DFT results

ScMgNi5 (space group R-3m) / r²SCAN / density: 6.70 g/cm³ / energy above competing phases: 17 meV/atom / cohesive energy: 4.45 eV/atom / states at Fermi level: 0.83 per eV per atom
orthorhombic W2NiC2 (space group Imm2) / r²SCAN / density: 13.91 g/cm³ / energy above competing phases: 253 meV/atom / cohesive energy: 7.05 eV/atom / states at Fermi level: 0.52 per eV per atom
orthorhombic BaCoN (space group Pnma) / r²SCAN / density: 5.73 g/cm³ / energy above competing phases: -68 meV/atom / cohesive energy: 4.40 eV/atom / states at Fermi level: 0.04 per eV per atom
orthorhombic LaTa2NbN6 (space group Pnma) / r²SCAN / density: 8.47 g/cm³ / energy above competing phases: 1 meV/atom / cohesive energy: 6.85 eV/atom
trigonal PdCuC (space group P3) / r²SCAN / density: 8.42 g/cm³ / energy above competing phases: 43 meV/atom / cohesive energy: 5.24 eV/atom / states at Fermi level: 0.34 per eV per atom
Al2Ge (space group Pmma) / r²SCAN / density: 3.64 g/cm³ / energy above competing phases: 152 meV/atom / cohesive energy: 3.54 eV/atom / states at Fermi level: 0.35 per eV per atom
trigonal NiZnAsBr (space group P-3m1) / r2SCAN+rVV10 / density: 5.64 g/cm³ / energy above competing phases: 172 meV/atom / cohesive energy: 3.17 eV/atom / states at Fermi level: 0.24 per eV per atom
triclinic Al2O3 (space group P-1) / r²SCAN / density: 3.83 g/cm³ / cohesive energy: 6.40 eV/atom; vs experimental value: Al2O3 (alumina): density 3.9 g/cm³; Al2O3 (phase not stated): cohesive energy 6.39 eV per atom
Ba3Sm4O9 (space group C2/m) / r2SCANh / density: 6.92 g/cm³ / energy above competing phases: 60 meV/atom
orthorhombic LaCuSiTe4 (space group Cmm2) / r2SCAN+rVV10 / density: 5.76 g/cm³ / energy above competing phases: 44 meV/atom / cohesive energy: 4.03 eV/atom
rhombohedral Cu2GeO5 (space group R-3m) / r²SCAN / density: 5.00 g/cm³ / energy above competing phases: 201 meV/atom / cohesive energy: 4.11 eV/atom
monoclinic BiIn2Se5 (space group C2/m), spin-unpolarized / r2SCAN+rVV10 / density: 6.57 g/cm³ / cohesive energy: 3.21 eV/atom
SbSI (space group Pnma) / r²SCAN / density: 4.88 g/cm³ / energy above competing phases: -28 meV/atom / cohesive energy: 2.62 eV/atom; vs experimental value: density 5.33 g/cm³ (308 K, X-ray)
monoclinic W3Ru3Cd (space group Cm) / r²SCAN / density: 14.75 g/cm³ / cohesive energy: 6.20 eV/atom / states at Fermi level: 0.633 per eV per atom
rhombohedral LuFe2CrO6 (space group R3) / r²SCAN / density: 6.71 g/cm³ / energy above competing phases: 61 meV/atom / cohesive energy: 5.79 eV/atom
cubic Y7Ge (space group Fm-3m) / r²SCAN / density: 4.82 g/cm³ / energy above competing phases: 277 meV/atom / cohesive energy: 4.12 eV/atom / states at Fermi level: 0.83 per eV per atom
tetragonal Ba4Mn2ScSbO10F (space group I4_1md) / r²SCAN / density: 6.12 g/cm³ / energy above competing phases: 64 meV/atom / cohesive energy: 5.46 eV/atom
monoclinic Al3O4 (space group P2_1/c) / r²SCAN / density: 3.40 g/cm³ / energy above competing phases: 96 meV/atom / cohesive energy: 6.22 eV/atom
orthorhombic Na2SO4 (space group Pnma) / r²SCAN / density: 2.73 g/cm³ / energy above competing phases: 6 meV/atom / cohesive energy: 4.32 eV/atom; vs experimental value: Na2SO4 (Fddd): density 2.69 g/cm³ (288 to 298 K), cohesive energy 4.26 eV per atom (enthalpy of atomisation at 298 K)
orthorhombic PO2 (space group Pnma) / r2SCAN+rVV10 / density: 2.92 g/cm³ / cohesive energy: 5.09 eV/atom; vs experimental value: P2O4 (phase not stated): density 2.54 g/cm³ (molecular formula P4O8)
tetragonal Zr3Nb2Sn2Si (space group I4/m) / r²SCAN / density: 7.58 g/cm³ / energy above competing phases: 76 meV/atom / cohesive energy: 5.71 eV/atom / states at Fermi level: 0.63 per eV per atom
MnSnVO6 (space group Pca21) / r2SCAN+U+rVV10 / density: 5.65 g/cm³ / energy above competing phases: 32 meV/atom
cubic Laves phase AmFe2 / r²SCAN / density: 11.91 g/cm³ / energy above competing phases: 128 meV/atom / cohesive energy: 3.75 eV/atom / states at Fermi level: 1.59 per eV per atom
hexagonal Zr5B4 (space group P-6m2) / r²SCAN / density: 6.31 g/cm³ / energy above competing phases: 9 meV/atom / cohesive energy: 6.61 eV/atom / states at Fermi level: 0.33 per eV per atom